MACE-MPA-0 (machine-learned potential) predicts that As substituting for Ge (9-fold site) in Ca5Ge3 (space group I4/mcm) (1 in 12) has a substitution energy of -1.0 eV.
SCAN gives a Pt<sub>Rh</sub> center in ScRh<sub>2</sub>Si<sub>2</sub> (space group I4/mmm, no. 139) (1 in 10) (remark: doubtful: it includes the strain energy of another functional's geometry) a substitution energy of -0.1 eV.
r²SCAN predicts that a Hf<sub>Sc</sub> center in Sc<sub>6</sub>Si<sub>2</sub>C (space group Fm-3m, no. 225) (1 in 24) has a substitution energy of 0.4 eV.
LDA gives a Ge<sub>As</sub> center (next to 4 In) in In<sub>3</sub>AlP<sub>3</sub>As (space group R3m, no. 160) (1 in 6) (remark: doubtful: it includes the strain energy of another functional's geometry) a substitution energy of 1.1 eV.
SevenNet-0 (machine-learned potential) predicts that fluorine incorporated on the oxygen sublattice in lithium nitrate (LiNO3) (space group C2/c) (1 in every 18 substituted) has a substitution energy of -0.3 eV.
HSE06 gives an In<sub>Hg</sub> center in Na<sub>3</sub>HgF<sub>6</sub> (space group R3, no. 146) (1 in 4) (remark: doubtful: it includes the strain energy of another functional's geometry) a substitution energy of -7.3 eV.
r²SCAN predicts that a Zr<sub>Ca</sub> center in alpha-calcium fluoride (1 in 8) has a substitution energy of 4.1 eV.
r2SCAN+D3(BJ)+SOC gives V substituting for Sn in D019 Ti3Sn (space group P63/mmc) (1 in 6) a substitution energy of 2.0 eV.
PET-OMAD-S (machine-learned potential) gives Ge substituting for As in CaRu2As2 (space group I4/mmm) (1 in 10) a substitution energy of 0.1 eV.
PBEsol predicts that a N<sub>H</sub> center in CeIrAlH<sub>2</sub> (space group P6<sub>3</sub>/mmc, no. 194) (1 in 12) has a substitution energy of -0.9 eV.
PBEsol predicts that a S<sub>O</sub> center (site 1 of 2) in kotoite-type Mn<sub>3</sub>B<sub>2</sub>O<sub>6</sub> (1 in 24) (remark: not the ground state) has a substitution energy of 3.6 eV.
r²SCAN gives a Ta<sub>Y</sub> center (site 2 of 2) in Y<sub>3</sub>Pd<sub>12</sub>In (space group P4/mmm, no. 123) (1 in 6) a substitution energy of 1.1 eV.